Calculated properties

amorphous Al2O3 on amorphous InGaZn4O7, O atom (bonded to 1 H at 1.00 Å, 1 Al at 1.91 Å and 2 Zn at 2.02 Å; bonded to the added H; 0.5 Å into the amorphous InGaZn4O7 from the interface) at W on Zn's site with added H (charge +5; 1.9 Å into the amorphous InGaZn4O7 from the interface) in a stack
functional: r2SCAN ΔSCF on HSE06 geometries
remark: atoms' shifts narrowly missed their lab check; one small model of the interface; includes a wider rearrangement of the stack; an unsure alignment
O 1s binding energy shift relative to the average inside the defect-free amorphous InGaZn₄O₇: 2.22 eV

bare Cu₂O(111) surface, surface Cu atom (bonded to O; 1.2 Å below the adsorbate-free surface's top heavy atom) beside reacted AlMe2(OiPr) (split into C4H10AlO (on Cu and O) and CH3 (on O)), adsorption density 0.81 nm⁻²
functional: r2SCAN+rVV10
remark: another termination may be more stable; the surface is metastable, as it has a lower form; includes a rearrangement of the slab; other products may be lower
bond distance R(Cu–O): 1.98 angstrom

reaction Co(tmeda)Cl2* → Co(tmeda)Cl* + Cl* on Co/Si-terminated CoSi(100) precovered with 14.1 Si per nm², 1.56 nm² cell, tmeda: tetramethylethylenediamine
functional: RPBE//rev-vdW-DF2
remark: the surface itself rearranges; an adsorbed state may be short-lived; the top lies below the separated reactants or products
transition-state energy relative to the adsorbed reactant: -0.10 eV

AlI₃(ads) on (Al,Rh)-terminated RhAl(110) with F preadsorbed at 11.9 nm⁻², surface cell area 1.01 nm²
functional: rev-vdW-DF2
remark: the surface itself rearranges; the layer rearranges into a lower form than its reference; an adsorbed state may be short-lived; it may split as it lands; the layer has a lower arrangement that the search missed; may include a further rebuilding of the surface
Bader net charge Q_ads: 0.72 e
Δφ on adsorption: -1.06 eV
highest harmonic wavenumber of the adsorbate: 458 cm-1